DFT results

Within hybrid DFT (HSE06), the (10-10) surface of AlNiYb (P-62m, no. 189) (5.7-Å-thick slab) is found to have a work function Φ of 2.89 eV.
Within DFT (r2SCAN), a (10-10) film of TiTaAl (about 8 Å thick) is found to have a work function Φ of 3.95 eV.
Within vdW-DF2, the (010) surface of Au4ZnGe (Fddd) (6.7 Å film) is found to have a work function Φ of 5.17 eV.
Within optB88-vdW, the (110) surface of ordered RuGe0.5Sn0.5 (P4/mmm, no. 123) (8.7-Å-thick slab) is found to have a work function Φ of 4.78 eV.
The (110) surface of Ga4Mg2Ca3 (C2/m, no. 12) (12.4-Å-thick slab) was studied in DFT-PBEsol, where its work function Φ equals 3.26 eV.
Within TASK, the (110) surface of Ru5NbSi4 (P4/mmm, no. 123) (8.2-Å-thick slab) is found to have a work function Φ of 4.46 eV.
The (100) surface of ScRuPtSn (I-4m2) (10.7 Å film) was studied in vdW-DF3-opt1, where its work function Φ equals 4.16 eV.
Within DFT-PBEsol, the (001) surface of NiIrO4 (P2/c, no. 13) (10.0-Å-thick slab) (remark: doubtful) is found to have a work function Φ of 6.03 eV.
An I atom occupying a Se lattice site (site 2 of 3) in a sheet of ordered MoSe1.5Te0.5 (1 in every 18 substituted) was studied in DFT (r2SCAN) (remark: doubtful), where its work function Φ equals 4.28 eV.
Within HSE12s, the (110) surface of Sn4RhLa2 (Amm2, no. 38) (6.5-Å-thick slab) is found to have a work function Φ of 3.76 eV.
Within r2SCAN+rVV10, the (11-20) surface of CoRu2 (P-6m2, no. 187) (6.6-Å-thick slab) is found to have a work function Φ of 4.46 eV.
Within DFT-PBEsol, the (10-10) surface of PdNi5 (P-62m) (15.1 Å film) is found to have a work function Φ of 4.68 eV.